According to rev-vdW-DF2//r²SCAN+rVV10, the reaction LaCp3 → C15H14La* + H* (by C-H scission, with the H going to the surface's N; LaCp3 = tris(cyclopentadienyl)lanthanum) on bare TiN(100) (1.16 nm² cell) (remark: not checked against measurements) has a reaction energy (from the separated reactants to the adsorbed products) of -0.24 eV.
At the r²SCAN+rVV10 level, MoO2Cl2 adsorbed on a full inhibitor layer of ethanol (bound by EtOH → C2H5O* + ½ H2; 6.7 per nm²), less one molecule per cell, on clean W(110) surface (1.48 nm² supercell) (remark: not checked against measurements; it binds more strongly between the inhibitors; the adsorbed precursor is ionized, so this holds only at about one per cell; the reference layer relaxed to a lower form) shows a molecular adsorption energy (negative if bound) of -0.93 eV.